## RhSbS (space group Pbca)
r²SCAN results
principal component of the electric field gradient at the rhodium site: -3.37 ×10²¹ V/m²
η of the EFG at Rh: 0.31
principal component of the electric field gradient at the antimony site: 36.6 ×10²¹ V/m²
η of the EFG at Sb: 0.10
size of the Sb NMR quadrupolar coupling C_Q: 481 MHz
frequency of the uppermost Sb NQR line: 144 MHz

## BaPd2In9 (space group P6/mmm, no. 191)
r²SCAN results
bulk modulus B_0: 54 GPa

## NbPt2 (space group I4/mmm, no. 139)
r²SCAN results
elastic stiffness constant C11: 307 GPa
elastic stiffness constant C12: 265 GPa
elastic stiffness constant C13: 172 GPa
elastic stiffness constant C33: 467 GPa
elastic stiffness constant C44: 90.7 GPa
elastic stiffness constant C66: 152 GPa

## K2MgZn2Se4 (space group C2/m, no. 12)
r2SCAN+rVV10 results
rigidity modulus: 19.6 GPa
tensile modulus: 49.3 GPa
Poisson ratio: 0.26
density: 4.12 g/cm3
bulk modulus of elasticity: 33.5 GPa
universal anisotropy factor A_U: 0.44

## ZrTaGe2Sb2 (space group P4mm, no. 99)
r²SCAN results
size of the Ta NMR quadrupolar coupling C_Q: 1345 MHz
frequency of the uppermost Ta NQR line: 288 MHz
principal component of the electric field gradient at the germanium site: -15.3 ×10²¹ V/m²
η of the EFG at Ge: 0.03
size of the Ge NMR quadrupolar coupling C_Q: 72.4 MHz
frequency of the uppermost Ge NQR line: 12.1 MHz

## Pd7Sb3 (space group C2/m, no. 12)
r²SCAN results
unscreened Drude plasma energy: 4.35 eV
smallest eigenvalue of the unscreened plasma frequency tensor: 3.69 eV
Q_LSP (−ε′/ε″) at 633 nm: 0.32
α_s (opaque sample): 38 %
light transmittance τ_v of a 10 nm layer: 32 %
energy width ΔE of the hyperbolic window: 0.00 eV

## VTe4 (space group P4/nbm, no. 125)
r2SCAN+rVV10 results
net magnetization: 0.00 μ_B/atom

## ThTa4O12 (space group I4/mmm, no. 139)
r²SCAN results
energy separation ΔE to the next valence band: 0.24 eV

## KMgCrF6 (space group P-31c, no. 163)
HSE06 results
maximum absolute site-projected moment within Cr spheres: 2.44 Bohr magnetons

## ScMgZrAg (space group P4mm)
r²SCAN results
elastic stiffness constant C11: 122 GPa
elastic stiffness constant C12: 32.4 GPa
elastic stiffness constant C13: 55.5 GPa
elastic stiffness constant C33: 102 GPa
elastic stiffness constant C44: 47.8 GPa
elastic stiffness constant C66: 19.3 GPa

## Sr2Pb2HoCu3O8 (space group P4/mmm, no. 123)
r²SCAN results
formation enthalpy: -1.93 eV per atom

## SrCu2Ge2 (space group P4/nmm, no. 129)
r²SCAN results
wavelength of the dip in R(λ): 440 nm
reflectance at the dip minimum: 24 %